First-principles data

| crystal | space group | functional | result |
|---|---|---|---|
| Zr₆Os₇Ga₁₆ | Fm-3m, No. 225 | r2SCAN meta-GGA | n(Zr 4d) per atom summed over filled states 3.1; mean energy of the filled zirconium 4d states measured from the Fermi level -2.49 eV; n(Os 5d) per atom summed over filled states 7.2; mean energy of the filled osmium 5d states measured from the Fermi level -2.61 eV; n(Ga 4s) per atom summed over filled states 1.0; mean energy of the filled gallium 4s states measured from the Fermi level -7.42 eV |
| Ba4InIrO8 | Cmmm | r2SCAN meta-GGA | n(Ir 5d) per atom summed over filled states 6.3; normalized first moment of the occupied Ir 5d projected density of states about the VBM -4.51 eV; n(O 2p) per atom summed over filled states 5.1; normalized first moment of the occupied O 2p projected density of states about the VBM -2.96 eV |
| LaYRu | P2₁/c, No. 14 | r2SCAN meta-GGA | n(La 5d) per atom summed over filled states 2.2; mean energy of the filled lanthanum 5d states measured from the Fermi level -1.93 eV; n(La 4f) per atom summed over filled states 0.2; mean energy of the filled lanthanum 4f states measured from the Fermi level -1.71 eV; n(Y 4d) per atom summed over filled states 1.8; mean energy of the filled yttrium 4d states measured from the Fermi level -1.69 eV |
| Ag5TeO4 | C2/m | r2SCAN meta-GGA | n(Ag 4d) per atom summed over filled states 9.9; mean energy of the filled silver 4d states measured from the Fermi level -4.03 eV; n(Te 5s) per atom summed over filled states 0.8; mean energy of the filled tellurium 5s states measured from the Fermi level -11.60 eV; n(Te 5p) per atom summed over filled states 1.3; mean energy of the filled tellurium 5p states measured from the Fermi level -7.54 eV |
| Na₂LaAcTe₄ | P2/m, No. 10 | r2SCAN+rVV10 | n(Te 5s) per atom summed over filled states 1.7; normalized first moment of the occupied Te 5s projected density of states about the VBM -9.69 eV; n(Te 5p) per atom summed over filled states 4.8; normalized first moment of the occupied Te 5p projected density of states about the VBM -1.30 eV |
| LaPdBi | P6₃mc, No. 186 | r2SCAN+rVV10 | n(Bi 6s) per atom summed over filled states 1.6; mean energy of the filled bismuth 6s states measured from the Fermi level -11.30 eV; n(Bi 6p) per atom summed over filled states 3.5; mean energy of the filled bismuth 6p states measured from the Fermi level -2.86 eV |
| Rb₂Ag₂PaTe₄ | C2/m, No. 12 | r2SCAN+rVV10 | n(Rb 4p) per atom summed over filled states 6.0; normalized first moment of the occupied Rb 4p projected density of states about the VBM -11.89 eV; n(Ag 4d) per atom summed over filled states 9.9; normalized first moment of the occupied Ag 4d projected density of states about the VBM -4.40 eV; n(Pa 6d) per atom summed over filled states 2.5; n(Pa 5f) per atom summed over filled states 1.9 |
| C₈H₁₂ClN₃O₃S | P2₁, No. 4 | r2SCAN+rVV10 | n(N 2p) per atom summed over filled states 3.4; normalized first moment of the occupied N 2p projected density of states about the VBM -6.01 eV; n(S 3p) per atom summed over filled states 4.0; normalized first moment of the occupied S 3p projected density of states about the VBM -2.13 eV; n(Cl 3p) per atom summed over filled states 5.7; normalized first moment of the occupied Cl 3p projected density of states about the VBM -0.97 eV |
| Ca₂AuZn₄Ga₃ | P-4m2, No. 115 | r2SCAN meta-GGA | n(Au 5d) per atom summed over filled states 9.7; mean energy of the filled gold 5d states measured from the Fermi level -4.89 eV; n(Zn 3d) per atom summed over filled states 10; mean energy of the filled zinc 3d states measured from the Fermi level -7.52 eV; n(Ga 4s) per atom summed over filled states 1.6; mean energy of the filled gallium 4s states measured from the Fermi level -6.40 eV |
| Sr4N2BrCl | R-3m | r2SCAN meta-GGA | n(N 2p) per atom summed over filled states 4.9; normalized first moment of the occupied N 2p projected density of states about the VBM -0.31 eV; n(Br 4p) per atom summed over filled states 5.7; normalized first moment of the occupied Br 4p projected density of states about the VBM -4.16 eV; n(Cl 3p) per atom summed over filled states 5.8; normalized first moment of the occupied Cl 3p projected density of states about the VBM -4.88 eV |
| Cs₃CePa₃Se₈ | R-3m, No. 166 | r2SCAN+rVV10 | n(Cs 5p) per atom summed over filled states 6.0; mean energy of the filled cesium 5p states measured from the Fermi level -10.16 eV; n(Ce 5d) per atom summed over filled states 1.8; n(Ce 4f) per atom summed over filled states 1.2; mean energy of the filled cerium 4f states measured from the Fermi level -0.80 eV; n(Pa 6d) per atom summed over filled states 2.4 |
| SrAu₂ZnGe | Imm2, No. 44 | r2SCAN meta-GGA | n(Au 5d) per atom summed over filled states 9.7; mean energy of the filled gold 5d states measured from the Fermi level -4.79 eV; n(Zn 3d) per atom summed over filled states 10; mean energy of the filled zinc 3d states measured from the Fermi level -7.44 eV; n(Ge 4s) per atom summed over filled states 1.7; mean energy of the filled germanium 4s states measured from the Fermi level -8.75 eV |
| La₃Ga₄Ge₂ | C2/m, No. 12 | r2SCAN meta-GGA | n(Ga 4p) per atom summed over filled states 2.1; mean energy of the filled gallium 4p states measured from the Fermi level -2.82 eV; n(Ge 4s) per atom summed over filled states 1.2; mean energy of the filled germanium 4s states measured from the Fermi level -9.02 eV; n(Ge 4p) per atom summed over filled states 2.8; mean energy of the filled germanium 4p states measured from the Fermi level -2.96 eV |
| BiInO3 | Pna21 | r2SCAN meta-GGA | n(Bi 6s) per atom summed over filled states 1.7; normalized first moment of the occupied Bi 6s projected density of states about the VBM -8.13 eV; n(Bi 6p) per atom summed over filled states 1.3; normalized first moment of the occupied Bi 6p projected density of states about the VBM -3.33 eV; n(In 5s) per atom summed over filled states 0.6; normalized first moment of the occupied In 5s projected density of states about the VBM -5.15 eV |
| MgMoTeO₆ | P2₁2₁2, No. 18 | r2SCAN+rVV10 | n(Mo 4d) per atom summed over filled states 3.4; normalized first moment of the occupied Mo 4d projected density of states about the VBM -4.11 eV; n(Te 5s) per atom summed over filled states 1.4; normalized first moment of the occupied Te 5s projected density of states about the VBM -7.55 eV; n(Te 5p) per atom summed over filled states 1.8; normalized first moment of the occupied Te 5p projected density of states about the VBM -4.15 eV |
| Ga₆Sn | P4/nbm, No. 125 | r2SCAN meta-GGA | n(Ga 4s) per atom summed over filled states 1.1; mean energy of the filled gallium 4s states measured from the Fermi level -5.79 eV; n(Ga 4p) per atom summed over filled states 1.9; mean energy of the filled gallium 4p states measured from the Fermi level -4.07 eV; n(Sn 5s) per atom summed over filled states 1.6; mean energy of the filled tin 5s states measured from the Fermi level -6.06 eV |
| BaYAgTeSe2 | Cmcm | r2SCAN+rVV10 | n(Ag 4d) per atom summed over filled states 9.8; normalized first moment of the occupied Ag 4d projected density of states about the VBM -4.35 eV; n(Ba 5p) per atom summed over filled states 6.0; normalized first moment of the occupied Ba 5p projected density of states about the VBM -13.39 eV; n(Y 4d) per atom summed over filled states 1.8; n(Te 5s) per atom summed over filled states 1.8 |
| RaH₂SiP₄O₁₄ | P-1, No. 2 | r2SCAN meta-GGA | n(O 2p) per atom summed over filled states 5.1; normalized first moment of the occupied O 2p projected density of states about the VBM -2.84 eV |
| C₁₄H₆N₂O₄ | P-1, No. 2 | r2SCAN+rVV10 | n(C 2p) per atom summed over filled states 2.5; normalized first moment of the occupied C 2p projected density of states about the VBM -5.07 eV; n(H 1s) per atom summed over filled states 0.6; normalized first moment of the occupied H 1s projected density of states about the VBM -6.00 eV; n(O 2p) per atom summed over filled states 4.6; normalized first moment of the occupied O 2p projected density of states about the VBM -3.01 eV |
| YMnGa₆ | P4/mmm, No. 123 | r2SCAN meta-GGA | n(Y 4d) per atom summed over filled states 2.0; mean energy of the filled yttrium 4d states measured from the Fermi level -2.81 eV; n(Mn 3d) per atom summed over filled states 5.7; mean energy of the filled manganese 3d states measured from the Fermi level -2.84 eV; n(Ga 4s) per atom summed over filled states 1.0; mean energy of the filled gallium 4s states measured from the Fermi level -6.90 eV |
| Ba₈Sb₃AsBr₄ | R-3m, No. 166 | r2SCAN+rVV10 | n(As 4s) per atom summed over filled states 1.8; normalized first moment of the occupied As 4s projected density of states about the VBM -8.55 eV; n(As 4p) per atom summed over filled states 5.0; normalized first moment of the occupied As 4p projected density of states about the VBM -0.57 eV; n(Br 4p) per atom summed over filled states 5.8; normalized first moment of the occupied Br 4p projected density of states about the VBM -4.38 eV |
| Ba₂GeO₄ | P2₁/c, No. 14 | r2SCAN meta-GGA | n(Ba 5p) per atom summed over filled states 5.9; normalized first moment of the occupied Ba 5p projected density of states about the VBM -10.22 eV; n(Ge 4s) per atom summed over filled states 0.5; normalized first moment of the occupied Ge 4s projected density of states about the VBM -5.59 eV; n(Ge 4p) per atom summed over filled states 1.0; normalized first moment of the occupied Ge 4p projected density of states about the VBM -2.82 eV |
| Tl₂CdU₂Se₆ | C2/m, No. 12 | r2SCAN+rVV10 | n(U 5f) per atom summed over filled states 2.9; mean energy of the filled uranium 5f states measured from the Fermi level -1.03 eV; n(Se 4p) per atom summed over filled states 4.5; mean energy of the filled selenium 4p states measured from the Fermi level -2.82 eV |
| Zr₂CuGe₄ | Cmcm, No. 63 | r2SCAN meta-GGA | n(Zr 4d) per atom summed over filled states 3.2; mean energy of the filled zirconium 4d states measured from the Fermi level -2.45 eV; n(Cu 3d) per atom summed over filled states 9.7; mean energy of the filled copper 3d states measured from the Fermi level -3.34 eV; n(Ge 4s) per atom summed over filled states 1.4; mean energy of the filled germanium 4s states measured from the Fermi level -8.80 eV |
| LuPdZn | P-62m, No. 189 | r2SCAN meta-GGA | n(Lu 5d) per atom summed over filled states 2.3; mean energy of the filled lutetium 5d states measured from the Fermi level -2.67 eV; n(Lu 4f) per atom summed over filled states 14; mean energy of the filled lutetium 4f states measured from the Fermi level -5.17 eV; n(Pd 4d) per atom summed over filled states 9.4; mean energy of the filled palladium 4d states measured from the Fermi level -3.68 eV |
| EuMgGa3 | I-4m2 | r2SCAN meta-GGA | n(Ga 4p) per atom summed over filled states 2.4; mean energy of the filled gallium 4p states measured from the Fermi level -2.87 eV |
| BaSr₅Ca₂ | Pbam, No. 55 | r2SCAN meta-GGA | n(Ba 5p) per atom summed over filled states 6.0; mean energy of the filled barium 5p states measured from the Fermi level -14.61 eV |
| PdAg₄Au₂ | Cmmm, No. 65 | r2SCAN meta-GGA | n(Pd 4d) per atom summed over filled states 9.5; mean energy of the filled palladium 4d states measured from the Fermi level -2.03 eV; n(Ag 4d) per atom summed over filled states 9.9; mean energy of the filled silver 4d states measured from the Fermi level -4.56 eV; n(Au 5d) per atom summed over filled states 9.8; mean energy of the filled gold 5d states measured from the Fermi level -4.06 eV |
| Ca₂PdPtSn₄ | Amm2, No. 38 | r2SCAN meta-GGA | n(Pd 4d) per atom summed over filled states 9.4; mean energy of the filled palladium 4d states measured from the Fermi level -3.66 eV; n(Pt 5d) per atom summed over filled states 9.1; mean energy of the filled platinum 5d states measured from the Fermi level -3.77 eV; n(Sn 5s) per atom summed over filled states 1.6; mean energy of the filled tin 5s states measured from the Fermi level -7.55 eV |
| K₂ZnSi₂O₆ | C222₁, No. 20 | r2SCAN meta-GGA | n(O 2p) per atom summed over filled states 5.2; normalized first moment of the occupied O 2p projected density of states about the VBM -2.44 eV |
| Ba₂Ge₃ | Imm2, No. 44 | r2SCAN meta-GGA | n(Ba 5p) per atom summed over filled states 6.0; mean energy of the filled barium 5p states measured from the Fermi level -14.03 eV; n(Ge 4s) per atom summed over filled states 1.5; mean energy of the filled germanium 4s states measured from the Fermi level -8.35 eV; n(Ge 4p) per atom summed over filled states 3.3; mean energy of the filled germanium 4p states measured from the Fermi level -2.43 eV |
| Ba₄MnGa₂S₆F₄ | Cmce, No. 64 | r2SCAN meta-GGA | n(Ba 5p) per atom summed over filled states 6.0; normalized first moment of the occupied Ba 5p projected density of states about the VBM -11.93 eV; n(Mn 3d) per atom summed over filled states 5.3; normalized first moment of the occupied Mn 3d projected density of states about the VBM -2.50 eV; n(Ga 4s) per atom summed over filled states 0.9; normalized first moment of the occupied Ga 4s projected density of states about the VBM -8.00 eV |